{"compound": "radium platinum silicide (RaPtSi)", "space_group": "P2_13", "method": "r2SCAN", "ρ_calc [g/cm³]": 9.60, "energy above the convex hull of competing phases [meV/atom]": -186, "energy of cohesion [eV per atom]": 4.89, "electronic DOS g(E_F) [per eV per atom]": 0.21}
{"compound": "scandium vanadium carbide (Sc3V11C12)", "space_group": "C2/m", "method": "r2SCAN", "magnetization M [μB per atom]": 0.00}
{"compound": "TiSi2-type Ge2Ti", "method": "r2SCAN+rVV10", "B_0 [GPa]": 126}
{"compound": "copper cadmium zinc telluride (CuCdZnTe3)", "space_group": "C2/m", "system": "(201) surface plane", "method": "r2SCAN+rVV10", "work function Φ [eV]": 5.15}